PBE gives LuNd2O4I in P4/mmm, #123 a density ρ of 6.99 g cm⁻³ and a decomposition energy ΔEd (compound minus competing phases) of 157 meV atom⁻¹. r2SCAN gives ZrSr2F8 in I-42m, #121 a formation energy of -4.13 eV atom⁻¹. r2SCAN+rVV10 gives Cu2Zn2Al4Te9 in C2 a formation energy of -0.47 eV atom⁻¹. r2SCAN gives SnTb3N in Pm-3m, #221 a formation energy of -1.21 eV atom⁻¹.